Computed values

EuRuSi₂ (P2₁/m), partner: Al(001), face: (0 0 1)
functional: r2SCAN meta-GGA
work of adhesion to Al(001) by r2SCAN: 2.26 J/m²
wetting ratio with Al(001) by r2SCAN: 1.053
energy of the interface with Al(001) by r2SCAN: 0.22 J/m²

KY(CO₃)₂ (C2/c)
functional: r2SCAN meta-GGA
work of adhesion to Al(001) by r2SCAN: 0.25 J/m²
energy of the interface with Al(001) by r2SCAN: 1.32 J/m²
wetting ratio with Al(001) by r2SCAN: 0.12

Ti₅O (C2/c)
functional: r2SCAN meta-GGA
work of adhesion to Al(001) by r2SCAN: 3.32 J/m²
wetting ratio with Al(001) by r2SCAN: 1.55